{"formula": "GeMgO6Y2", "sg": "P21/c", "xc": "HSEsol", "formation enthalpy [eV atom⁻¹]": -3.1}